Computed values

When the (100) surface of GdOs2Si2 (I4/mmm) (4.1 Å film) is calculated with HSE06 hybrid DFT (remark: doubtful: it includes the strain energy of another functional's geometry), the surface formation energy is 2.6 J/m².